Compound	Space group	Case	Theory	Remark	Result
(101)-oriented α-cristobalite SiO2 with a single-silanol surface concentration of 4.9 × 10¹⁴ cm⁻²	-	Si atom (in C4H12NSi; bonded to N and 2 C, and to O of the surface) of the adsorbed product of the step O-H* + SiMe2(NMe2)2 → O-SiMe2(NMe2)* + HNMe2, coverage 0.61 per nm²	PBEsol ΔSCF on r2SCAN+rVV10 geometries	its lab check passed, but had no case like this; the product may have lower forms	core-level Si 2p3/2 binding energy (from the vacuum level of the adsorbate-free surface, calibrated to one measured line) 106.95 eV; core-level Si 2p3/2 binding-energy shift (relative to the substrate's own line) -1.45 eV
Cu	-	Cu-vacancy-assisted migration of Cu-site Co, path: the lowest for long-range travel	RPBE	a rival form or path lies close; the same calculation in PBEsol missed its lab check	migration volume (positive if pressure raises the barrier) 2.5 Å³; slope of the migration barrier with tensile biaxial strain in the (111) plane (minimum over orientations) -29 meV/%; slope of the migration barrier with tensile biaxial strain in the (111) plane (maximum over orientations) -21 meV/%; slope of the migration barrier with tensile strain under uniaxial stress along [100] (minimum over orientations) -59 meV/%; slope of the migration barrier with tensile strain under uniaxial stress along [100] (maximum over orientations) 24 meV/%
Mo(HN(CH3)2)(N(CH3)2)3(NH) adsorbed on Mo/N-terminated β-Mo2N(001)	-	-	rev-vdW-DF2	this method missed its lab check	formation energy (against Mo(s), CH4(g), NH3(g) and H2(g)) 3.61 eV
Langmuir–Hinshelwood step acac(a) + N2H4(a) → Hacac(a) + NH2NH(a) over Rh(211)	-	Hacac: acetylacetone (enol), acac: acetylacetonate	optB88-vdW//rev-vdW-DF2	not checked against measurements	reaction energy (each species adsorbed separately) -0.06 eV
BaPd2P4	I4/mmm, no. 139	r2SCAN structure	HSE	-	product ρλ of resistivity and mean free path (constant mean free path, along a) 36.7 ×10⁻¹⁶ Ω m²; product ρλ of resistivity and mean free path (constant mean free path, along c) 52.0 ×10⁻¹⁶ Ω m²; product ρλ of resistivity and mean free path (constant mean free path, from the conductivity's mean over directions) 40.7 ×10⁻¹⁶ Ω m²
amorphous SiO2 between TiN(001) electrodes with 1.7 more O per nm²	-	O atom (bonded to 1 Si at 1.63 Å and 1 Ti at 1.89 Å with an angle of 103°; 3.0 Å from the defect's centre; 2.1 Å into the amorphous SiO2 from the electrode's outer plane) at C on O's site (2.7 Å into the amorphous SiO2 from the electrode's outer plane) in a stack	PBEsol ΔSCF on r2SCAN geometries	atoms' shifts narrowly missed their lab check; one small model of the interface; atoms move off their sites; the shift's zero is unsure by a few tenths of an eV	core-level O 1s binding-energy shift (relative to the mean line 3 to 5.5 Å from the metal in the amorphous SiO2 without the defect) -2.21 eV; initial-state part of the O 1s shift (relative to the mean line 3 to 5.5 Å from the metal in the amorphous SiO2 without the defect) -0.60 eV; final-state (screening) part of the O 1s shift (relative to the mean line 3 to 5.5 Å from the metal in the amorphous SiO2 without the defect) -1.61 eV
unsupported (011) nanosheet comprising 8 cationic layers of orthorhombic Pca21-HfO2	-	polar axis c, with 1 × (O replaced by NH) on each face per 37 Å² cell	r2SCAN+rVV10	not checked against measurements; it may have no barrier to the lower form; only metastable	mean bond length of NH bound to 3 cations (at the polarization's positive face) 2.28 Å; mean Bader charge of NH bound to 3 cations (at the polarization's positive face) -1.24 e; mean bond length of O bound to 2 cations (at the polarization's positive face) 2.00 Å; mean Bader charge of O bound to 2 cations (at the polarization's positive face) -1.29 e; mean bond length of O bound to 3 cations (at the polarization's positive face) 2.11 Å; mean Bader charge of O bound to 3 cations (at the polarization's positive face) -1.30 e
single gas-phase pair of neutral Mg and Y atoms	-	lowest electronic state found, positive if the Y end is positive	scalar-relativistic r2SCAN	-	dipole moment (1.8 Å apart) 2.73 D; dipole moment (2 Å apart) 2.20 D; dipole moment (2.2 Å apart) 1.63 D; dipole moment (2.4 Å apart) 1.24 D; dipole moment (2.6 Å apart) 1.38 D; dipole moment (2.8 Å apart) 1.50 D
gas-phase reaction MoO2Br2 + Si(NH2)4 → MoO(OSi(NH2)3)(NH2)Br2	-	second reactant: a molecular model of an amino group; surface modeled: silicon nitride	transition-state theory with Eckart tunneling on PW6B95-D3(BJ)//ωB97X-D3(BJ) (ωB97X-V for some structures)	not checked against measurements; another of the model's groups binds in the highest saddle, which may lie too low; overstated, as the saddle lies below the reactants	log10 of the rate constant in cm³ molecule⁻¹ s⁻¹ (100 °C, high-pressure limit) -14.0; log10 of the rate constant in cm³ molecule⁻¹ s⁻¹ (200 °C, high-pressure limit) -14.5; log10 of the rate constant in cm³ molecule⁻¹ s⁻¹ (300 °C, high-pressure limit) -14.8; log10 of the rate constant in cm³ molecule⁻¹ s⁻¹ (400 °C, high-pressure limit) -15.0
InGaZnO4	P2/m, no. 10	substitutional Os on the Ga site (Os_Ga), Ga and Zn ordered in rows, charge +3, spin 1, about Cs symmetry, nucleus: O with 1 Os at 1.76 Å and 2 Zn at 2.15 Å, 1.76 Å from the atom with the most spin	DD-PBE0 on HSE06 geometries	-	isotropic ¹⁷O hyperfine coupling a -7.13 MHz; axial ¹⁷O hyperfine coupling b (A∥ = a + 2b) -15.1 MHz; quadrupole coupling eQVzz/h of ¹⁷O 6.27 MHz; net spin on the atom (in its Voronoi cell) 0.155 electrons
TiAl	P4/mmm	coherent twin boundary on (111), under 3% tensile strain along the plane's normal, counting the work against that constant stress	r²SCAN	not checked against measurements; a lower, probably false magnetic state was set aside	fault energy 95.7 mJ/m²
(2×1) Si(001) at zero adsorbate coverage	-	reaction NH3(g) → NH2* + H* (dissociative adsorption) at facing atoms of two dimer rows (bare Si and bare Si), 2.36 nm² cell	transition-state theory on RPBE//r2SCAN+rVV10	r2SCAN+rVV10 missed its lab check on barriers; the path was followed in a higher electronic state	log10 of the rate of crossing the barrier in s⁻¹ (from the gas at 1 Torr, per free site, 600 °C) 1.7; log10 of the rate of crossing the barrier in s⁻¹ (from the gas at 1 Torr, per free site, 800 °C) 1.9; log10 of the rate of crossing the barrier in s⁻¹ (from the gas at 1 Torr, per free site, 1000 °C) 2.0; log10 of the rate constant of crossing the barrier in s⁻¹ (from the adsorbed state, 400 °C) 4.8; log10 of the rate constant of crossing the barrier in s⁻¹ (from the adsorbed state, 600 °C) 6.6; log10 of the rate constant of crossing the barrier in s⁻¹ (from the adsorbed state, 800 °C) 7.7
bond-breaking step that turns adsorbed CH3N(C)CH2CH2N(CH)CH3 into adsorbed CH3N(C)CH2CH2N(C)CH3 plus hydrogen adatom on Al/Co-terminated CoAl(110)	-	-	harmonic transition-state theory on RPBE//rev-vdW-DF2	no saddle was found on the path	log10 of the backward rate constant in s⁻¹ (300 °C, per site at unit coverages) 2.8
rhombohedral Sb2Te3	-	B interstitial defect (B_i)	r2SCAN+rVV10 with HSE06 band edges	an unsure finite-size correction; not converged with the cell's size; a lower state may be missing; spin-orbit coupling matters here, and is left out; a charge may not be stable; this method missed its lab check	transition level above valence band (+1/-1) 0.42 eV; transition level below conduction band (+1/-1) 0.01 eV
gas-phase reaction TiCl3(NHtBu) → TiCl3 + NHtBu	-	-	CCSD(T)//PBE0-D3(BJ)	not checked against measurements	bond dissociation enthalpy at 298 K 340.9 kJ/mol
a-In–Ga–Zn–O with cation ratio In:Ga:Zn = 3:1:1	-	O atom (bonded to 2 In, 1 Ga and 1 Zn; 2.62 Å from the defect) at interstitial H (charge -1; as H on metal; nearest metals Zn at 1.7 Å, In at 1.9 Å, Zn at 2.3 Å, In at 2.7 Å and In at 3.3 Å)	LAK on r2SCAN geometries	such values missed their lab check; a learned potential made the glass; usually not the lowest form at this charge; includes a lasting rearrangement of the glass	quadrupole coupling C_Q of ¹⁷O -3.15 MHz
vacuum-separated Hf0.5Zr0.5O2 (011) slab containing 5 cation planes and constructed from the nonpolar orthorhombic structure (space group Pbcn)	-	indexed on a 4.9 × 5.7 × 5.2 Å cell, Hf and Zr in alternate planes, bare	HSE06 on r2SCAN+rVV10 geometries	not checked against measurements; it may have no barrier to the lower form; only metastable; the k-mesh can miss a band edge	electron affinity (from the bulk band edge, face with the higher vacuum level) 1.36 eV; electron affinity (from the bulk band edge, face with the lower vacuum level) 1.06 eV
Al at the coincidence interface of Ru(0001) with Ta-terminated WC-type TaN(0001)	-	one solute atom per 1.01 nm², matched at 16:13 surface cells, rotated by 13.9°, TaN strained by 2.2% and 2.2%	GGA-PBEsol	the same calculation in r2SCAN missed its lab check; an idealized interface, with no sites tried inside the TaN; the conductor would break within itself first	Rice-Wang change in the work of separation per solute atom (negative if embrittling) (solute on the Ru fracture surface) -0.85 eV
electron-induced heterolytic dissociation HfCl2(NH3) → HfCl2⁻ + NH3⁺ in the gas phase	-	-	r2SCAN-D4//ωB97X-D3(BJ)	not checked against measurements	thermochemical threshold energy at 0 K 9.63 eV
single gas-phase pair of neutral Na and Zn atoms	-	lowest electronic state found, relative to the separate atoms	scalar-relativistic LDA	not checked against measurements	interaction energy (1.6 Å apart) 5.286 eV; interaction energy (1.8 Å apart) 2.747 eV; interaction energy (2 Å apart) 1.342 eV; interaction energy (2.2 Å apart) 0.552 eV; interaction energy (2.4 Å apart) 0.119 eV; interaction energy (2.6 Å apart) -0.103 eV
amorphous indium-zinc oxide (1:3 In:Zn)	-	O atom (bonded to 1 In and 3 Zn; 3.38 Å from the defect) at an O vacancy (charge 0; the missing O was bonded to 3 In and 1 Zn; nearest metals In at 2.0 Å, In at 2.0 Å, In at 2.7 Å, Zn at 2.7 Å and Zn at 2.9 Å)	r²SCAN	such values missed their lab check; a learned potential made the glass; it may ionize in a larger cell; the sign means little, as η is near 1	quadrupole coupling C_Q of ¹⁷O -2.86 MHz; field-gradient asymmetry η 0.95
amorphous Ga2O3	-	Ga atom (bonded to 5 O; 3.86 Å from the defect) at an O vacancy (charge 0; the missing O was bonded to 3 Ga; nearest metals Ga at 1.6 Å, Ga at 1.6 Å, Ga at 3.0 Å, Ga at 3.1 Å and Ga at 3.8 Å)	r²SCAN	not checked against measurements; a learned potential made the glass; with the core hole its sign may differ	initial-state Ga 1s binding-energy shift (relative to its element's mean in the defect-free film) -0.36 eV; initial-state Ga 1s binding-energy shift (relative to the same atom without the defect) -0.09 eV
C	Fd-3m, no. 227	substitutional vanadium impurity	HSE	less sure for a partly filled d or f shell; the host's gap may be too narrow; this method missed its lab check	transition level above valence band (+1/0) 1.31 eV; transition level below conduction band (+1/0) 3.99 eV; transition level above valence band (0/-1) 3.00 eV; transition level below conduction band (0/-1) 2.30 eV
Mo substituting for one Si atom at a depth of 6.1 Å in Si-terminated CoSi2(111)	-	-	r2SCAN+rVV10 on rescaled rev-vdW-DF2 geometries	the same calculation in rev-vdW-DF2 missed its lab check on pure metals; the thin clean slab is slightly more stable with its upper planes slid	substitution energy (Mo taken from solid Mo, Si returned to solid Si) 0.65 eV